Calculated properties

With r2SCAN, we obtain for Co1 Ge2 Ir1 (space group No. 11) a formation energy of -0.2 eV per atom. Calculations on MnO (space group P21/c) with r2SCAN yield a formation energy of -1.8 eV per atom. In the lab, MnO (cubic, Fm-3m) shows a formation enthalpy of -385.1 kJ/mol (298 K). Calculations on In1 Rh1 Sn1 (space group No. 216) with r2SCAN yield a formation energy of -0.4 eV per atom. With r²SCAN+U, we obtain for Cl4 Co1 Pb1 (space group No. 122) a formation energy of -1.2 eV per atom. With r2SCAN, we obtain for Fe5Al8 (space group I4/mmm) a formation energy of -0.2 eV per atom. With r2SCAN, we obtain for Ge2 Ir1 Si1 Th1 (space group No. 44) a formation energy of -0.7 eV per atom. Calculations on double perovskite LiBa2IO6 with PBE yield a formation energy of -1.8 eV per atom. With r2SCAN, we obtain for NaAg2TiS4 (space group P-42m) a formation energy of -0.8 eV per atom. With r2SCAN, we obtain for V3Zn5Al4 (space group I4/mmm) a formation energy of -0.2 eV per atom. Calculations on Mg3NiO4 (space group Pm-3m) with HSE06 yield a formation energy of -2.5 eV per atom. Calculations on N3 Tc4 W1 (space group No. 187) with r2SCAN yield a formation energy of -0.2 eV per atom. With r²SCAN+rVV10, we obtain for I6 V1 Y1 (space group No. 146) a formation energy of -1.1 eV per atom.